Relaxed structures from a DFT study of these cases:
- MoCl5 adsorbed on a full inhibitor layer of (dimethylamino)trimethylsilane (bound by SiMe3(NMe2) → SiC5H14N* + ½ H2; 1.9 per nm²) on bare Cu(110)
- the reaction MoCl5 → MoCl4* + Cl* at a full inhibitor layer of (dimethylamino)trimethylsilane (bound by SiMe3(NMe2) → SiC5H14N* + ½ H2; 1.9 per nm²) on bare Cu(110)
- MoCl5 adsorbed on a full inhibitor layer of (dimethylamino)trimethylsilane (bound by SiMe3(NMe2) → SiC5H14N* + ½ H2; 1.9 per nm²), less one molecule per cell, on bare Cu(110)

They can include metastable forms and reference structures, such as a clean host or a free molecule. Learned potentials proposed many of the starting structures, and made any amorphous part.

A slab (C10Cl5Cu72H28MoN2Si2, net moment 2.8 μB), relaxed in r2SCAN+rVV10 with the first 24 atoms held:
120
Lattice="10.07 0 0 0 10.6809 0 0 0 25" pbc="T T F"
Cu 1.259 1.78 6
Cu 3.776 1.78 6
Cu 6.294 1.78 6
Cu 8.811 1.78 6
Cu 1.259 5.34 6
Cu 3.776 5.34 6
Cu 6.294 5.34 6
Cu 8.811 5.34 6
Cu 1.259 8.901 6
Cu 3.776 8.901 6
Cu 6.294 8.901 6
Cu 8.811 8.901 6
Cu 0 0 7.259
Cu 2.518 0 7.259
Cu 5.035 0 7.259
Cu 7.552 0 7.259
Cu 0 3.56 7.259
Cu 2.518 3.56 7.259
Cu 5.035 3.56 7.259
Cu 7.552 3.56 7.259
Cu 0 7.121 7.259
Cu 2.518 7.121 7.259
Cu 5.035 7.121 7.259
Cu 7.552 7.121 7.259
Cu 1.26 1.791 8.49
Cu 3.777 1.782 8.492
Cu 6.292 1.785 8.484
Cu 8.813 1.793 8.512
Cu 1.251 5.33 8.489
Cu 3.779 5.329 8.476
Cu 6.301 5.333 8.48
Cu 8.812 5.324 8.509
Cu 1.253 8.906 8.476
Cu 3.775 8.908 8.48
Cu 6.302 8.903 8.477
Cu 8.808 8.907 8.49
Cu 2.515 3.554 9.749
Cu 2.513 7.115 9.721
Cu 5.043 7.112 9.725
Cu 10.066 7.105 9.745
Cu 0.005 0.01 9.758
Cu 2.516 0.017 9.763
Cu 5.035 0.017 9.757
Cu 7.549 0.016 9.785
Cu 0.005 3.558 9.843
Cu 5.039 3.553 9.766
Cu 7.551 3.566 9.791
Cu 7.553 7.105 9.782
Cu 1.218 1.761 11.022
Cu 6.335 1.791 11.008
Cu 8.819 1.785 11.042
Cu 1.232 5.315 11.034
Cu 3.762 5.339 10.979
Cu 6.31 5.338 11.015
Cu 1.268 8.905 10.971
Cu 3.787 8.916 10.983
Cu 6.285 8.916 10.97
Cu 8.812 8.875 10.966
Cu 3.773 1.782 11.059
Cu 8.818 5.342 11.065
Cu 2.472 3.555 12.145
Cu 2.518 7.122 12.12
Cu 5.006 7.124 12.114
Cu 5.084 0.033 12.185
Cu 5.045 3.576 12.183
Cu 0.03 7.134 12.154
Cu 7.546 7.177 12.23
Cu 10.022 10.606 12.203
Cu 2.51 10.669 12.194
Cu 7.596 3.577 12.27
Cu 7.617 10.574 12.296
Cu 9.963 3.597 12.557
C 8.847 10.168 13.913
H 8.685 2.068 14.007
H 0.615 7.418 14.036
C 8.653 3.16 14.125
H 5.666 8.767 14.132
H 9.935 10.334 14.105
Mo 3.724 1.81 14.2
Cl 1.699 3.181 14.192
H 7.559 3.379 14.175
H 5.263 7.014 14.17
N 7.339 7.445 14.22
Cl 5.814 0.56 14.271
Cl 4.904 3.951 14.368
H 6.823 5.421 14.394
Cl 2.474 10.368 14.399
H 8.379 0.301 14.475
H 8.554 5.728 14.53
C 5.943 7.804 14.55
C 7.571 6.102 14.793
Si 8.581 8.606 14.881
C 0.118 7.657 15.003
H 0.032 6.714 15.548
H 0.839 8.301 15.516
H 5.779 7.831 15.634
H 9.981 0.901 15.866
H 7.468 6.124 15.882
Si 9.027 3.226 16.033
H 6.909 2.036 16.438
H 1.691 4.184 16.423
C 10.068 1.753 16.54
Cl 3.736 1.831 16.554
H 1.059 1.974 16.641
H 6.606 3.747 16.593
C 8.008 9.059 16.601
H 7.164 9.752 16.571
C 7.341 2.97 16.807
N 9.724 4.634 16.809
C 1.074 4.728 17.129
H 1.398 5.777 17.118
H 8.824 9.563 17.125
H 7.718 8.192 17.199
H 9.708 1.435 17.524
H 7.902 5.291 17.669
C 8.977 5.378 17.809
H 9.244 6.443 17.776
H 7.434 2.88 17.893
H 1.286 4.332 18.133
H 9.204 5.024 18.826

A slab (C10Cl5Cu72H28MoN2Si2, net moment 2.8 μB), relaxed in r2SCAN+rVV10 with the first 24 atoms held:
120
Lattice="10.07 0 0 0 10.6809 0 0 0 25" pbc="T T F"
Cu 1.259 1.78 6
Cu 3.776 1.78 6
Cu 6.294 1.78 6
Cu 8.811 1.78 6
Cu 1.259 5.34 6
Cu 3.776 5.34 6
Cu 6.294 5.34 6
Cu 8.811 5.34 6
Cu 1.259 8.901 6
Cu 3.776 8.901 6
Cu 6.294 8.901 6
Cu 8.811 8.901 6
Cu 0 0 7.259
Cu 2.518 0 7.259
Cu 5.035 0 7.259
Cu 7.552 0 7.259
Cu 0 3.56 7.259
Cu 2.518 3.56 7.259
Cu 5.035 3.56 7.259
Cu 7.552 3.56 7.259
Cu 0 7.121 7.259
Cu 2.518 7.121 7.259
Cu 5.035 7.121 7.259
Cu 7.552 7.121 7.259
Cu 1.258 1.788 8.49
Cu 3.778 1.78 8.491
Cu 6.292 1.786 8.485
Cu 8.813 1.793 8.515
Cu 1.251 5.331 8.486
Cu 3.779 5.329 8.474
Cu 6.301 5.332 8.482
Cu 8.81 5.323 8.509
Cu 1.253 8.908 8.477
Cu 3.776 8.909 8.482
Cu 6.301 8.906 8.477
Cu 8.808 8.909 8.488
Cu 2.514 3.553 9.744
Cu 2.513 7.117 9.722
Cu 5.043 7.115 9.724
Cu 10.064 7.107 9.74
Cu 0.005 0.011 9.77
Cu 2.517 0.018 9.763
Cu 5.034 0.02 9.766
Cu 7.547 0.018 9.777
Cu 0.005 3.557 9.84
Cu 5.04 3.551 9.765
Cu 7.551 3.562 9.802
Cu 7.552 7.107 9.778
Cu 1.211 1.765 11.027
Cu 6.336 1.787 11.015
Cu 8.821 1.785 11.049
Cu 1.231 5.319 11.022
Cu 3.768 5.341 10.973
Cu 6.316 5.332 11.017
Cu 1.267 8.907 10.976
Cu 3.781 8.922 10.992
Cu 6.281 8.917 10.971
Cu 8.815 8.877 10.961
Cu 3.769 1.787 11.063
Cu 8.817 5.335 11.065
Cu 2.474 3.558 12.133
Cu 0.032 7.135 12.145
Cu 2.521 7.121 12.119
Cu 5.01 7.124 12.112
Cu 2.49 0.002 12.19
Cu 5.074 0.034 12.198
Cu 5.053 3.573 12.18
Cu 7.558 7.177 12.215
Cu 10.008 10.587 12.239
Cu 7.608 3.57 12.312
Cu 7.606 10.58 12.264
Cu 9.979 3.608 12.547
C 8.757 10.176 13.93
H 9.112 2.026 13.967
H 0.629 7.427 14.042
H 7.594 2.833 14.103
C 8.695 3.032 14.122
H 5.667 8.671 14.14
Mo 3.642 1.911 14.222
Cl 1.746 3.5 14.223
H 5.318 6.902 14.154
N 7.379 7.399 14.205
H 9.784 10.489 14.216
Cl 5.606 0.483 14.345
H 6.984 5.336 14.281
H 8.145 0.268 14.412
Cl 5.011 3.927 14.367
Cl 2.265 10.555 14.391
H 8.678 5.742 14.519
C 5.973 7.708 14.542
C 7.663 6.051 14.74
Si 8.577 8.595 14.885
C 0.15 7.707 15.005
H 0.862 8.392 15.473
H 0.099 6.792 15.6
H 5.811 7.715 15.627
H 7.502 6.03 15.821
Si 8.942 3.188 16.047
H 0.811 1.557 16.094
H 9.32 0.777 16.346
H 6.75 2.114 16.426
C 9.906 1.671 16.565
Cl 3.614 1.925 16.574
H 6.556 3.836 16.626
C 7.98 8.969 16.619
H 7.147 9.676 16.613
H 1.587 3.769 16.7
C 7.243 3.011 16.81
N 9.692 4.555 16.839
H 1.512 5.506 17.01
C 1.029 4.541 17.218
H 7.662 8.072 17.155
H 8.791 9.421 17.195
H 10.068 1.708 17.646
H 7.89 5.359 17.611
H 9.296 6.432 17.724
C 8.964 5.387 17.781
H 7.344 2.893 17.892
H 1.136 4.348 18.296
H 9.136 5.055 18.816

A slab (C10Cl5Cu72H28MoN2Si2, net moment 2.9 μB), relaxed in r2SCAN+rVV10 with the first 24 atoms held:
120
Lattice="10.07 0 0 0 10.6809 0 0 0 25" pbc="T T F"
Cu 1.259 1.78 6
Cu 3.776 1.78 6
Cu 6.294 1.78 6
Cu 8.811 1.78 6
Cu 1.259 5.34 6
Cu 3.776 5.34 6
Cu 6.294 5.34 6
Cu 8.811 5.34 6
Cu 1.259 8.901 6
Cu 3.776 8.901 6
Cu 6.294 8.901 6
Cu 8.811 8.901 6
Cu 0 0 7.259
Cu 2.518 0 7.259
Cu 5.035 0 7.259
Cu 7.552 0 7.259
Cu 0 3.56 7.259
Cu 2.518 3.56 7.259
Cu 5.035 3.56 7.259
Cu 7.552 3.56 7.259
Cu 0 7.121 7.259
Cu 2.518 7.121 7.259
Cu 5.035 7.121 7.259
Cu 7.552 7.121 7.259
Cu 1.254 1.788 8.498
Cu 3.776 1.784 8.509
Cu 6.295 1.784 8.491
Cu 8.813 1.79 8.523
Cu 1.25 5.333 8.482
Cu 3.778 5.328 8.462
Cu 6.302 5.331 8.484
Cu 8.813 5.324 8.515
Cu 1.253 8.909 8.473
Cu 3.775 8.907 8.462
Cu 6.303 8.901 8.476
Cu 8.806 8.909 8.495
Cu 5.034 0.014 9.737
Cu 2.512 3.55 9.739
Cu 2.515 7.116 9.728
Cu 5.043 7.109 9.715
Cu -0.001 0.006 9.775
Cu 2.519 0.019 9.765
Cu 7.546 0.01 9.807
Cu 5.04 3.553 9.771
Cu 7.551 3.566 9.795
Cu 7.561 7.106 9.8
Cu 10.063 7.11 9.763
Cu 10.067 3.553 9.865
Cu 3.769 5.352 10.949
Cu 1.211 1.752 11.043
Cu 6.321 1.789 11.022
Cu 1.225 5.33 10.975
Cu 6.329 5.361 11.019
Cu 1.257 8.895 10.957
Cu 3.781 8.89 10.95
Cu 6.305 8.895 10.958
Cu 8.822 8.853 10.988
Cu 3.767 1.788 11.09
Cu 8.807 1.772 11.063
Cu 8.817 5.368 11.08
Cu 2.44 3.604 12.113
Cu 5.04 7.129 12.101
Cu 5.068 10.637 12.128
Cu 5.05 3.639 12.185
Cu 0.041 7.129 12.238
Cu 2.558 7.129 12.153
Cu 2.485 10.615 12.189
Cu 10.009 10.596 12.232
Cu 7.592 3.593 12.255
Cu 7.568 7.212 12.33
Cu 7.603 10.532 12.345
Cu 9.957 3.59 12.585
Mo 3.731 1.817 13.79
H 8.483 2.106 13.984
Cl 1.423 6.718 14.007
H 5.29 6.711 14.049
H 9.846 9.877 14.026
C 8.771 10.172 13.976
C 8.617 3.19 14.128
H 5.369 8.526 14.106
Cl 5.779 0.594 14.171
Cl 1.753 3.148 14.19
H 7.566 3.56 14.181
Cl 4.925 3.84 14.437
N 7.235 7.512 14.361
Cl 2.507 10.492 14.446
H 8.725 0.435 14.53
H 7.118 5.423 14.537
C 5.764 7.597 14.522
H 8.727 6.086 14.874
C 7.66 6.246 14.999
Si 8.09 8.917 15.184
H 5.461 7.54 15.574
H 0.284 1.022 15.69
H 0.326 8.003 15.66
Si 8.96 3.132 16.022
H 1.32 4.717 16.082
H 7.429 6.247 16.071
C 9.53 8.346 16.219
H 6.91 1.774 16.251
H 5.919 9.803 16.263
C 0.096 1.758 16.471
C 6.932 9.522 16.533
H 6.544 3.435 16.653
H 1.068 2.162 16.762
C 7.301 2.656 16.758
H 9.835 9.235 16.782
N 9.45 4.562 16.892
H 9.251 7.578 16.941
C 0.783 4.929 17.002
H 7.4 10.378 17.026
H 0.879 6.003 17.193
H 9.762 1.231 17.343
H 6.882 8.723 17.28
H 7.405 2.418 17.82
H 1.288 4.401 17.827
H 7.667 4.796 18.004
C 8.738 4.966 18.092
H 8.892 6.036 18.281
H 9.092 4.434 18.991

A slab (C5Cl5Cu72H14MoNSi, net moment 2.9 μB), relaxed in r2SCAN+rVV10 with the first 24 atoms held:
99
Lattice="10.07 0 0 0 10.6809 0 0 0 25" pbc="T T F"
Cu 1.259 1.78 6
Cu 3.776 1.78 6
Cu 6.294 1.78 6
Cu 8.811 1.78 6
Cu 1.259 5.34 6
Cu 3.776 5.34 6
Cu 6.294 5.34 6
Cu 8.811 5.34 6
Cu 1.259 8.901 6
Cu 3.776 8.901 6
Cu 6.294 8.901 6
Cu 8.811 8.901 6
Cu 0 0 7.259
Cu 2.518 0 7.259
Cu 5.035 0 7.259
Cu 7.552 0 7.259
Cu 0 3.56 7.259
Cu 2.518 3.56 7.259
Cu 5.035 3.56 7.259
Cu 7.552 3.56 7.259
Cu 0 7.121 7.259
Cu 2.518 7.121 7.259
Cu 5.035 7.121 7.259
Cu 7.552 7.121 7.259
Cu 1.254 1.781 8.497
Cu 3.774 1.777 8.49
Cu 6.291 1.774 8.501
Cu 8.818 1.78 8.485
Cu 1.256 5.33 8.48
Cu 3.783 5.335 8.474
Cu 6.297 5.337 8.493
Cu 8.805 5.34 8.489
Cu 1.255 8.911 8.481
Cu 3.779 8.912 8.476
Cu 6.298 8.912 8.493
Cu 8.809 8.907 8.487
Cu 2.518 3.552 9.749
Cu 7.553 3.552 9.748
Cu 2.516 7.128 9.719
Cu 5.043 7.124 9.728
Cu 10.062 7.124 9.73
Cu 0.004 0.014 9.789
Cu 2.509 0.01 9.757
Cu 5.032 0.001 9.805
Cu 7.561 0.009 9.762
Cu 5.034 3.551 9.782
Cu 10.065 3.551 9.785
Cu 7.554 7.123 9.794
Cu 3.808 1.752 11.015
Cu 8.796 1.764 11.017
Cu 1.25 5.344 10.985
Cu 6.284 5.341 11.027
Cu 8.799 5.348 11.018
Cu 3.774 5.35 10.971
Cu 1.256 8.919 11.005
Cu 3.774 8.91 10.982
Cu 6.289 8.887 10.989
Cu 8.818 8.912 11.009
Cu 1.279 1.792 11.081
Cu 6.277 1.769 11.055
Cu 7.541 3.556 12.147
Cu 0.007 7.129 12.133
Cu 2.493 7.125 12.121
Cu 4.987 7.126 12.126
Cu 0.003 0.019 12.242
Cu 2.538 3.593 12.16
Cu 5.038 3.574 12.241
Cu 10.056 3.569 12.232
Cu 7.516 10.642 12.212
Cu 2.567 10.669 12.178
Cu 7.516 7.141 12.259
Cu 5.131 10.538 12.405
H 4.253 7.284 13.94
C 6.526 10.111 13.973
H 7.602 10.346 14.14
Cl 3.665 3.62 14.177
Cl 3.34 0.147 14.271
Mo 1.702 1.982 14.254
H 9.567 6.763 14.305
N 7.497 7.236 14.292
Cl 0.04 3.785 14.447
H 7.867 5.161 14.438
H 6.152 5.592 14.436
H 9.198 8.513 14.399
Cl 10.006 0.328 14.473
H 6.041 0.206 14.582
C 8.886 7.521 14.726
C 7.136 5.887 14.799
C 4.641 7.698 14.898
Si 6.33 8.506 14.896
H 3.896 8.434 15.205
H 4.615 6.871 15.61
H 8.986 7.46 15.816
H 7.143 5.86 15.895
Cl 1.918 2.068 16.578
C 6.748 8.82 16.691
H 7.693 9.355 16.805
H 5.967 9.449 17.127
H 6.795 7.904 17.284

A slab (C5Cl5Cu72H14MoNSi, net moment 3 μB), relaxed in r2SCAN+rVV10 with the first 24 atoms held:
99
Lattice="10.07 0 0 0 10.6809 0 0 0 25" pbc="T T F"
Cu 1.259 1.78 6
Cu 3.776 1.78 6
Cu 6.294 1.78 6
Cu 8.811 1.78 6
Cu 1.259 5.34 6
Cu 3.776 5.34 6
Cu 6.294 5.34 6
Cu 8.811 5.34 6
Cu 1.259 8.901 6
Cu 3.776 8.901 6
Cu 6.294 8.901 6
Cu 8.811 8.901 6
Cu 0 0 7.259
Cu 2.518 0 7.259
Cu 5.035 0 7.259
Cu 7.552 0 7.259
Cu 0 3.56 7.259
Cu 2.518 3.56 7.259
Cu 5.035 3.56 7.259
Cu 7.552 3.56 7.259
Cu 0 7.121 7.259
Cu 2.518 7.121 7.259
Cu 5.035 7.121 7.259
Cu 7.552 7.121 7.259
Cu 1.253 1.763 8.472
Cu 3.781 1.769 8.481
Cu 6.295 1.775 8.481
Cu 8.81 1.776 8.503
Cu 8.808 5.344 8.502
Cu 1.253 5.352 8.469
Cu 3.778 5.35 8.482
Cu 6.298 5.355 8.494
Cu 1.266 8.905 8.497
Cu 3.774 8.9 8.497
Cu 6.293 8.892 8.498
Cu 8.805 8.902 8.481
Cu 2.499 3.55 9.673
Cu 0 7.143 9.74
Cu 5.058 3.564 9.756
Cu 7.547 3.565 9.765
Cu 10.068 3.561 9.785
Cu 2.521 7.137 9.792
Cu 5.027 7.129 9.777
Cu 7.554 7.132 9.815
Cu 2.523 10.673 9.797
Cu 5.034 10.666 9.761
Cu 7.546 10.665 9.765
Cu 10.068 10.66 9.767
Cu 1.246 5.354 10.948
Cu 1.218 1.738 10.973
Cu 6.313 1.746 10.996
Cu 3.785 1.789 10.967
Cu 8.804 1.797 11.021
Cu 3.788 5.308 10.966
Cu 8.801 5.346 11.048
Cu 6.317 5.376 11.034
Cu 8.826 8.892 10.989
Cu 1.298 8.937 11.093
Cu 3.765 8.909 11.076
Cu 6.28 8.892 11.052
Cu 2.479 3.546 12.023
Cu 0.051 7.12 12.124
Cu 5.048 0.02 12.181
Cu 5.029 3.538 12.196
Cu 0.009 3.567 12.242
Cu 7.527 3.559 12.18
Cu 5.024 7.081 12.216
Cu 7.599 10.652 12.242
Cu 10.01 10.679 12.25
Cu 2.527 0.1 12.293
Cu 2.544 7.047 12.252
Cu 7.585 7.2 12.331
H 5.391 9.116 14.013
C 8.671 10.473 13.953
H 0.051 7.952 14.096
Cl 3.483 6.148 14.203
H 9.69 6.195 14.156
H 9.74 10.236 14.164
Cl 3.072 1.081 14.327
Cl 5.777 3.335 14.335
Cl 0.817 3.697 14.349
N 8.042 7.533 14.341
H 8.517 0.769 14.433
Mo 3.318 3.567 14.428
C 9.467 7.194 14.558
H 7.461 5.529 14.684
H 6.168 6.708 14.927
Si 7.71 9.222 14.949
C 5.868 9.49 14.929
H 5.653 10.561 15.005
C 7.232 6.523 15.071
H 9.729 7.159 15.623
H 5.373 9.004 15.775
H 7.458 6.531 16.144
C 8.289 9.302 16.726
Cl 3.201 3.711 16.757
H 9.375 9.247 16.823
H 7.981 10.267 17.137
H 7.844 8.529 17.356

A slab (C5Cl5Cu72H14MoNSi, net moment 2.9 μB), relaxed in r2SCAN+rVV10 with the first 24 atoms held:
99
Lattice="10.07 0 0 0 10.6809 0 0 0 25" pbc="T T F"
Cu 1.259 1.78 6
Cu 3.776 1.78 6
Cu 6.294 1.78 6
Cu 8.811 1.78 6
Cu 1.259 5.34 6
Cu 3.776 5.34 6
Cu 6.294 5.34 6
Cu 8.811 5.34 6
Cu 1.259 8.901 6
Cu 3.776 8.901 6
Cu 6.294 8.901 6
Cu 8.811 8.901 6
Cu 0 0 7.259
Cu 2.518 0 7.259
Cu 5.035 0 7.259
Cu 7.552 0 7.259
Cu 0 3.56 7.259
Cu 2.518 3.56 7.259
Cu 5.035 3.56 7.259
Cu 7.552 3.56 7.259
Cu 0 7.121 7.259
Cu 2.518 7.121 7.259
Cu 5.035 7.121 7.259
Cu 7.552 7.121 7.259
Cu 1.254 1.78 8.498
Cu 3.774 1.778 8.49
Cu 6.292 1.774 8.5
Cu 8.818 1.781 8.485
Cu 1.256 5.33 8.48
Cu 3.783 5.336 8.473
Cu 6.297 5.337 8.493
Cu 8.806 5.34 8.49
Cu 1.255 8.911 8.482
Cu 3.779 8.912 8.476
Cu 6.299 8.911 8.493
Cu 8.809 8.906 8.488
Cu 2.519 3.552 9.749
Cu 7.553 3.553 9.749
Cu 2.516 7.128 9.72
Cu 5.043 7.125 9.729
Cu 10.063 7.124 9.731
Cu 0.004 0.014 9.79
Cu 2.51 0.01 9.759
Cu 5.033 0 9.803
Cu 7.562 0.009 9.762
Cu 5.034 3.552 9.781
Cu 10.066 3.551 9.785
Cu 7.555 7.122 9.797
Cu 3.809 1.752 11.014
Cu 8.796 1.766 11.017
Cu 1.252 5.344 10.986
Cu 6.285 5.341 11.029
Cu 8.801 5.347 11.02
Cu 3.775 5.35 10.971
Cu 1.255 8.921 11.008
Cu 3.773 8.911 10.983
Cu 6.292 8.884 10.991
Cu 8.818 8.911 11.012
Cu 1.28 1.793 11.083
Cu 6.278 1.771 11.053
Cu 7.543 3.557 12.149
Cu 0.008 7.128 12.134
Cu 2.491 7.126 12.12
Cu 4.988 7.13 12.125
Cu 0.002 0.023 12.244
Cu 2.54 3.591 12.163
Cu 5.039 3.574 12.241
Cu 10.06 3.567 12.234
Cu 7.516 10.645 12.21
Cu 2.567 10.672 12.183
Cu 7.521 7.132 12.267
Cu 5.127 10.541 12.393
H 4.403 6.944 13.956
C 6.504 10.099 13.959
H 7.584 10.315 14.131
Cl 3.668 3.623 14.181
Cl 3.325 0.15 14.284
Mo 1.698 1.991 14.264
N 7.49 7.238 14.303
Cl 0.049 3.802 14.446
H 9.565 6.797 14.36
H 9.172 8.541 14.389
Cl 9.991 0.353 14.473
H 7.893 5.171 14.484
H 6.172 5.573 14.477
H 6.03 0.195 14.574
C 8.869 7.558 14.747
C 7.15 5.891 14.832
C 4.617 7.632 14.805
H 3.806 8.359 14.828
Si 6.287 8.488 14.867
H 4.521 6.989 15.686
H 8.951 7.537 15.84
H 7.159 5.885 15.929
Cl 1.919 2.08 16.587
C 6.627 8.821 16.675
H 7.548 9.388 16.82
H 5.809 9.426 17.076
H 6.682 7.91 17.276

A slab (C5Cl5Cu72H14MoNSi, net moment 2.9 μB), relaxed in r2SCAN+rVV10 with the first 24 atoms held:
99
Lattice="10.07 0 0 0 10.6809 0 0 0 25" pbc="T T F"
Cu 1.259 1.78 6
Cu 3.776 1.78 6
Cu 6.294 1.78 6
Cu 8.811 1.78 6
Cu 1.259 5.34 6
Cu 3.776 5.34 6
Cu 6.294 5.34 6
Cu 8.811 5.34 6
Cu 1.259 8.901 6
Cu 3.776 8.901 6
Cu 6.294 8.901 6
Cu 8.811 8.901 6
Cu 0 0 7.259
Cu 2.518 0 7.259
Cu 5.035 0 7.259
Cu 7.552 0 7.259
Cu 0 3.56 7.259
Cu 2.518 3.56 7.259
Cu 5.035 3.56 7.259
Cu 7.552 3.56 7.259
Cu 0 7.121 7.259
Cu 2.518 7.121 7.259
Cu 5.035 7.121 7.259
Cu 7.552 7.121 7.259
Cu 1.254 1.78 8.498
Cu 3.774 1.777 8.489
Cu 6.292 1.774 8.5
Cu 8.818 1.78 8.485
Cu 1.256 5.33 8.48
Cu 3.783 5.336 8.473
Cu 6.296 5.338 8.492
Cu 8.806 5.34 8.489
Cu 1.255 8.911 8.482
Cu 3.779 8.912 8.475
Cu 6.299 8.911 8.493
Cu 8.809 8.906 8.488
Cu 2.519 3.552 9.749
Cu 7.553 3.553 9.747
Cu 2.517 7.129 9.719
Cu 5.043 7.126 9.731
Cu 10.064 7.124 9.731
Cu 0.004 0.014 9.79
Cu 2.509 0.01 9.76
Cu 5.033 0 9.799
Cu 7.563 0.008 9.763
Cu 5.034 3.551 9.781
Cu 10.065 3.551 9.784
Cu 7.555 7.122 9.795
Cu 3.809 1.75 11.014
Cu 8.796 1.767 11.018
Cu 1.253 5.343 10.985
Cu 6.284 5.341 11.028
Cu 8.801 5.346 11.016
Cu 3.775 5.35 10.971
Cu 1.254 8.922 11.009
Cu 3.772 8.911 10.981
Cu 6.293 8.883 10.991
Cu 8.819 8.91 11.011
Cu 1.28 1.793 11.083
Cu 6.279 1.77 11.051
Cu 7.542 3.559 12.148
Cu 0.008 7.126 12.134
Cu 2.491 7.127 12.119
Cu 4.987 7.132 12.13
Cu 0 0.023 12.243
Cu 2.54 3.59 12.162
Cu 5.038 3.572 12.241
Cu 10.059 3.57 12.233
Cu 7.516 10.643 12.213
Cu 2.567 10.67 12.185
Cu 7.523 7.128 12.264
Cu 5.126 10.548 12.377
H 4.437 6.883 13.947
C 6.494 10.101 13.954
Cl 3.671 3.612 14.183
H 7.561 10.351 14.155
Cl 3.302 0.138 14.292
Mo 1.694 1.991 14.266
N 7.495 7.242 14.298
Cl 0.063 3.817 14.446
H 9.571 6.816 14.363
H 9.167 8.558 14.367
Cl 9.978 0.363 14.469
H 7.91 5.179 14.485
H 6.187 5.57 14.494
H 5.981 0.184 14.556
C 8.87 7.578 14.738
H 3.796 8.341 14.726
C 7.167 5.896 14.837
C 4.614 7.621 14.763
Si 6.282 8.485 14.852
H 4.492 7.018 15.671
H 8.951 7.573 15.832
H 7.187 5.896 15.933
Cl 1.912 2.074 16.59
C 6.6 8.806 16.666
H 7.515 9.38 16.824
H 5.774 9.402 17.066
H 6.657 7.891 17.261
